| compound | case | method | remark | result |
|---|---|---|---|---|
| clean ruthenium (0001) surface | full inhibitor layer of butanethiol (bound by BuSH → C4H9S* + ½ H2), 1.57 nm² periodic slab, molecular surface concentration 5.7 nm⁻² | RPBE//r2SCAN+rVV10 | r2SCAN+rVV10 missed its lab check on layers' densities and losses | reaction energy per molecule, averaged over the layer -0.79 eV; reaction energy of putting back the most weakly held molecule 0.09 eV |
| the reaction Co(acac)2(g) + Al(CH3)3(g) → CoAl(s) + 9/5 CH2CCHCCH(g) + 4 CO(g) + 79/10 H2(g) | acac: acetylacetonate | optB88-vdW//rev-vdW-DF2 | this method missed its lab check, putting depositions too far uphill | reaction energy (electronic) 13.14 eV; ΔG at 200 °C with each gas at 1 bar 3.54 eV; ΔG at 300 °C with each gas at 1 bar 1.94 eV; ΔG at 400 °C with each gas at 1 bar 0.32 eV |